First-principles data

PBEsol predicts that LaAcI$_{2}$ (space group P-3m1) has a phonon-limited resistivity along the most conductive direction at 300 K of 18.11 μΩ-cm, a maximum-to-minimum directional resistivity ratio of 6.47 and a square-wire resistivity ρ (w = 8 nm, T = 300 K) of 37.4 μΩ-cm.

PBE predicts that CuIrTe$_{3}$ (space group R3m) has an enthalpy of formation of -0.1 eV per atom.

HSE06 predicts that SrGeH$_{6}$ (space group R-3m) has a calculated minimum vertical gap between the valence and conduction bands of 2.86 eV.

LDA predicts that BaRh$_{6}$P$_{4}$ (space group P-6m2) has an absorption length at 30.4 nm (TDDFT) of 16.7 nm, an absorption length at 58.4 nm (TDDFT) of 6.2 nm, a TD-DFT reflectivity R at λ = 30.4 nm of 1.32 % and a TD-DFT reflectivity R at λ = 58.4 nm of 23.6 %.

r2SCAN+rVV10 gives cesium trichlorochromate(II) (space group Pm-3m) a max. atomic moment of 3.55 μB, a μ_0M_s of 0.37 T, an absolute spin polarisation at the Fermi level of 100 % and a min(E$_{non}$-FM) − E$_{FM}$ of 35 meV per magnetic atom. Measurements on CsCrCl3 (phase not stated) find an ordered moment of 3.2 μB (for Cr, neutron diffraction).

HSE06 gives Cs$_{2}$RbCoCl$_{6}$ (space group Fm-3m) a calculated band gap E$_{g}$ of 3.5 eV.

r2SCAN+rVV10 predicts that matlockite-type barium chlorofluoride has a net magnetization of 0.0 μB per atom.

r2SCAN, of the electrons alone, at long wavelengths predicts that Pb$_{4}$B$_{5}$P$_{5}$O$_{24}$ (space group C2) has a n of 1.749 and a Δn of 0.013.